Calculations on AgPd2Al5O10H2 in R-3m, #166 with r²SCAN, for the best-conducting or the mean polarisation yield a photon energy at which transitions between bands give an ε2 of 1 for the best-conducting or the mean polarisation of 0.65 eV.
With r²SCAN, for the best-conducting or the mean polarisation, we obtain for BaLaC4 in I41/amd, #141 a photon energy at which transitions between bands give an ε2 of 1 for the best-conducting or the mean polarisation of 0.33 eV and an energy of the lowest plasmon for the best-conducting or the mean polarisation of 1.75 eV.
With r²SCAN, for the best-conducting or the mean polarisation, we obtain for Cs2RbO in P-3m1 a photon energy at which transitions between bands give an ε2 of 1 for the best-conducting or the mean polarisation of 0.31 eV.
Calculations on BaGaN in P4/nmm, #129 with r²SCAN, for the best-conducting or the mean polarisation yield a photon energy at which transitions between bands give an ε2 of 1 for the best-conducting or the mean polarisation of 0.76 eV and an energy of the lowest plasmon for the best-conducting or the mean polarisation of 0.63 eV.
Calculations on NbS2 in R-3m, #166 (wavelength: 633, thickness: 10) with r²SCAN, for the best-conducting or the mean polarisation yield a photon energy at which transitions between bands give an ε2 of 1 for the best-conducting or the mean polarisation of 0.42 eV.
Calculations on Ca2YC6 in Immm, #71 with r²SCAN, for the best-conducting or the mean polarisation yield a photon energy at which transitions between bands give an ε2 of 1 for the best-conducting or the mean polarisation of 3.30 eV and an energy of the lowest plasmon for the best-conducting or the mean polarisation of 2.07 eV.
With r²SCAN, for the best-conducting or the mean polarisation, we obtain for ZnB4N4 in P-3m1, #164 a photon energy at which transitions between bands give an ε2 of 1 for the best-conducting or the mean polarisation of 0.38 eV and an energy of the lowest plasmon for the best-conducting or the mean polarisation of 1.61 eV.
With r²SCAN+rVV10, for the best-conducting or the mean polarisation, we obtain for Ba2N in I4/mcm, #140 a photon energy at which transitions between bands give an ε2 of 1 for the best-conducting or the mean polarisation of 1.03 eV and an energy of the lowest plasmon for the best-conducting or the mean polarisation of 0.76 eV.
With r²SCAN, for the best-conducting or the mean polarisation, we obtain for Cs8Rb3O4 in P-3m1, #164 a photon energy at which transitions between bands give an ε2 of 1 for the best-conducting or the mean polarisation of 0.45 eV and an energy of the lowest plasmon for the best-conducting or the mean polarisation of 1.25 eV.
Calculations on NH4Ga4F12 in I-43m, #217 with r²SCAN, for the best-conducting or the mean polarisation yield a photon energy at which transitions between bands give an ε2 of 1 for the best-conducting or the mean polarisation of 9.65 eV and an energy of the lowest plasmon for the best-conducting or the mean polarisation of 2.06 eV.
With r²SCAN+rVV10, for the best-conducting or the mean polarisation, we obtain for In5SnO8 in F-43m, #216 a photon energy at which transitions between bands give an ε2 of 1 for the best-conducting or the mean polarisation of 1.05 eV and an energy of the lowest plasmon for the best-conducting or the mean polarisation of 0.67 eV.
Calculations on RbB4N4 in P-3m1, #164 with r²SCAN+rVV10, for the best-conducting or the mean polarisation yield a photon energy at which transitions between bands give an ε2 of 1 for the best-conducting or the mean polarisation of 5.27 eV and an energy of the lowest plasmon for the best-conducting or the mean polarisation of 1.74 eV.
With r²SCAN, for the best-conducting or the mean polarisation, we obtain for Sr3LaO4 in P4/mmm, #123 a photon energy at which transitions between bands give an ε2 of 1 for the best-conducting or the mean polarisation of 2.39 eV and an energy of the lowest plasmon for the best-conducting or the mean polarisation of 1.80 eV.
Calculations on CdB4N4 in P-6m2 with r²SCAN, for the best-conducting or the mean polarisation yield a photon energy at which transitions between bands give an ε2 of 1 for the best-conducting or the mean polarisation of 1.31 eV and an energy of the lowest plasmon for the best-conducting or the mean polarisation of 1.21 eV.
With r²SCAN, for the best-conducting or the mean polarisation, we obtain for CaNd2NS2 in P-3m1, #164 a photon energy at which transitions between bands give an ε2 of 1 for the best-conducting or the mean polarisation of 1.02 eV.